Relaxed structures from a DFT study of Mg on In's site next to Si on In's site in InP (F-43m)

They can include metastable forms, forms that only their symmetry keeps from distorting, and reference structures, such as a clean host or a free molecule. Many lattices were held, and may come from another functional. Learned potentials proposed many of the starting structures, and made any amorphous part.

A supercell with the defect (30 In, 1 Mg, 32 P and 1 Si atoms), relaxed in r2SCAN:
64
Lattice="0 0 11.8134 0 11.8135 0 -11.8135 0 0" pbc="T T T"
In -0.028 0.036 0.029
In -2.929 2.922 0.031
In -5.913 5.899 0.001
In -2.991 8.9 0.023
In -5.873 11.787 0.032
P -10.323 1.474 1.477
P -7.352 4.402 1.494
P -1.478 4.437 1.481
P -10.36 7.409 1.487
P -4.43 7.379 1.477
P -7.393 10.343 1.483
P -4.279 1.33 1.626
P -1.601 10.473 1.601
In -0.03 2.918 2.923
In -5.854 8.918 2.931
In -8.84 0.034 2.977
In -5.902 2.897 3.007
In -8.855 5.913 2.961
In -2.958 5.912 2.957
In -0.026 8.897 2.983
Si -2.947 11.787 2.953
P -1.616 1.333 4.288
P -4.29 10.503 4.281
P -10.36 4.402 4.423
P -4.428 4.431 4.427
P -7.353 7.423 4.421
P -1.474 7.378 4.432
P -10.32 10.337 4.431
P -7.356 1.439 4.467
In -2.943 8.915 5.846
Mg -5.858 0.001 5.88
In -8.844 2.935 5.877
In -3.006 2.903 5.894
In -5.911 5.916 5.904
In 0 5.896 5.907
In -8.841 8.876 5.939
In -0.029 11.785 5.876
P -7.353 10.369 7.346
P -10.357 1.468 7.357
P -4.454 1.456 7.37
P -7.381 4.424 7.382
P -1.491 4.404 7.353
P -10.343 7.38 7.384
P -4.426 7.425 7.353
P -1.487 10.341 7.391
In -2.972 0.037 8.841
In -5.881 2.942 8.848
In 0 2.957 8.843
In -2.961 5.917 8.847
In -5.947 8.881 8.837
In -8.849 11.789 8.844
In -8.858 5.907 8.852
In -0.006 8.866 8.862
P -1.473 1.479 10.333
P -10.336 4.429 10.336
P -7.382 7.379 10.342
P -4.431 10.342 10.319
P -7.353 1.466 10.356
P -4.418 4.411 10.365
P -1.49 7.41 10.362
P -10.368 10.349 10.366
In -8.845 2.956 11.806
In -0.002 5.916 11.808
In -8.866 8.865 11.809

A supercell with the defect (30 In, 1 Mg, 32 P and 1 Si atoms), relaxed in HSE06:
64
Lattice="0 0 11.8134 0 11.8135 0 -11.8135 0 0" pbc="T T T"
In -0.028 0.036 0.029
In -2.927 2.923 0.03
In -5.913 5.898 0.001
In -2.993 8.898 0.024
In -5.873 11.786 0.032
P -10.324 1.474 1.476
P -7.353 4.402 1.494
P -1.478 4.438 1.48
P -10.36 7.41 1.489
P -4.431 7.377 1.477
P -7.393 10.344 1.483
P -4.281 1.333 1.624
P -1.6 10.471 1.6
In -0.03 2.919 2.921
In -5.854 8.917 2.93
In -8.841 0.033 2.977
In -5.901 2.899 3.008
In -8.855 5.913 2.96
In -2.957 5.912 2.958
In -0.025 8.896 2.987
Si -2.944 11.789 2.95
P -1.615 1.335 4.288
P -4.287 10.5 4.279
P -10.36 4.402 4.421
P -4.428 4.432 4.427
P -7.353 7.423 4.421
P -1.473 7.377 4.433
P -10.32 10.338 4.432
P -7.359 1.442 4.463
In -2.94 8.915 5.846
Mg -5.858 0.001 5.878
In -8.844 2.934 5.877
In -3.007 2.903 5.895
In -5.911 5.918 5.905
In 0.001 5.894 5.907
In -8.84 8.875 5.94
In -0.03 11.784 5.876
P -7.354 10.367 7.348
P -10.357 1.468 7.356
P -4.452 1.457 7.371
P -7.382 4.425 7.381
P -1.491 4.404 7.353
P -10.344 7.38 7.384
P -4.426 7.426 7.353
P -1.487 10.342 7.39
In -2.971 0.036 8.843
In -5.882 2.941 8.847
In 0.001 2.957 8.844
In -2.961 5.917 8.848
In -5.946 8.88 8.838
In -8.85 11.789 8.845
In -8.858 5.907 8.853
In -0.006 8.866 8.862
P -1.473 1.479 10.333
P -10.336 4.43 10.337
P -7.383 7.38 10.343
P -4.431 10.342 10.32
P -7.354 1.465 10.356
P -4.419 4.41 10.364
P -1.491 7.411 10.362
P -10.368 10.349 10.365
In -8.845 2.955 11.807
In -0.001 5.918 11.809
In -8.867 8.866 11.81

A supercell with the defect (30 In, 1 Mg, 32 P and 1 Si atoms), relaxed in PBEsol:
64
Lattice="0 0 11.8134 0 11.8135 0 -11.8135 0 0" pbc="T T T"
In -0.028 0.037 0.029
In -2.928 2.922 0.032
In -5.915 5.899 0.001
In -2.993 8.901 0.022
In -5.873 11.786 0.032
P -10.32 1.474 1.476
P -7.353 4.403 1.495
P -1.478 4.438 1.481
P -10.36 7.408 1.488
P -4.43 7.377 1.475
P -7.395 10.343 1.483
P -4.283 1.334 1.622
P -1.594 10.468 1.594
In -0.028 2.918 2.921
In -5.854 8.914 2.928
Si -2.944 11.786 2.95
In -8.841 0.033 2.978
In -5.903 2.899 3.005
In -8.856 5.912 2.963
In -2.958 5.912 2.957
In -0.026 8.897 2.985
P -1.611 1.339 4.291
P -4.29 10.495 4.279
P -10.36 4.402 4.423
P -4.429 4.432 4.426
P -7.353 7.423 4.422
P -1.473 7.376 4.433
P -10.318 10.336 4.433
P -7.358 1.44 4.467
In -2.941 8.913 5.846
In -8.845 2.936 5.877
In -3.004 2.906 5.893
In -5.912 5.916 5.905
In 0.001 5.895 5.908
In -8.842 8.871 5.94
Mg -5.855 11.81 5.88
In -0.03 11.786 5.876
P -7.358 10.367 7.348
P -10.356 1.469 7.357
P -4.452 1.461 7.372
P -7.381 4.423 7.382
P -1.492 4.406 7.354
P -10.344 7.379 7.385
P -4.428 7.426 7.353
P -1.488 10.343 7.392
In -2.97 0.04 8.843
In 0.001 2.958 8.843
In -2.961 5.919 8.848
In -5.949 8.879 8.838
In -8.852 11.789 8.846
In -5.88 2.944 8.85
In -8.858 5.906 8.853
In -0.007 8.866 8.863
P -1.472 1.48 10.333
P -10.336 4.429 10.337
P -7.384 7.38 10.343
P -4.432 10.343 10.315
P -7.353 1.465 10.354
P -4.419 4.413 10.365
P -1.49 7.41 10.362
P -10.368 10.349 10.366
In -8.844 2.956 11.806
In -0.001 5.916 11.809
In -8.868 8.865 11.81

A supercell with the defect (30 In, 1 Mg, 32 P and 1 Si atoms), relaxed in RPBE:
64
Lattice="0 0 11.8134 0 11.8135 0 -11.8135 0 0" pbc="T T T"
In -0.03 0.035 0.031
In -2.93 2.921 0.033
In -5.912 5.898 0.002
In -2.993 8.903 0.025
In -5.87 11.789 0.035
P -10.319 1.473 1.478
P -7.351 4.399 1.498
P -1.478 4.439 1.481
P -10.36 7.409 1.49
P -4.431 7.379 1.479
P -7.395 10.344 1.483
P -4.276 1.33 1.629
P -1.604 10.475 1.604
In -0.03 2.918 2.922
In -5.853 8.922 2.935
In -8.837 0.034 2.98
In -5.902 2.891 3.008
In -8.854 5.913 2.963
In -2.958 5.913 2.959
In -0.028 8.9 2.982
Si -2.945 11.79 2.953
P -1.618 1.335 4.285
P -4.293 10.514 4.283
P -10.357 4.399 4.423
P -4.43 4.431 4.426
P -7.352 7.426 4.421
P -1.473 7.379 4.434
P -10.319 10.337 4.432
P -7.345 1.425 4.478
In -2.946 8.92 5.844
In -8.84 2.929 5.876
In -3.008 2.899 5.892
In -5.911 5.917 5.905
In 0 5.893 5.907
In -8.841 8.875 5.941
Mg -5.85 11.802 5.876
In -0.032 11.788 5.872
P -7.347 10.378 7.335
P -4.465 1.447 7.36
P -10.357 1.467 7.356
P -7.382 4.423 7.382
P -1.495 4.402 7.352
P -10.344 7.379 7.385
P -4.426 7.429 7.352
P -1.488 10.343 7.391
In -2.975 0.04 8.838
In -5.881 2.941 8.846
In 0.001 2.958 8.843
In -2.961 5.919 8.846
In -5.95 8.883 8.835
In -8.848 11.789 8.843
In -8.858 5.906 8.853
In -0.007 8.866 8.862
P -1.474 1.479 10.331
P -10.336 4.429 10.337
P -7.382 7.379 10.342
P -4.432 10.344 10.316
P -7.352 1.464 10.356
P -4.417 4.41 10.363
P -1.492 7.412 10.364
P -10.367 10.35 10.365
In -8.844 2.956 11.806
In -0.001 5.918 11.809
In -8.867 8.865 11.808
